compound  space group  system  method  work function [eV]
(100) tetragonal MgNbRu<sub>2</sub> surface  P4/mmm, #123  2 Ru termination above MgNb  DFT (r2SCAN)  4.04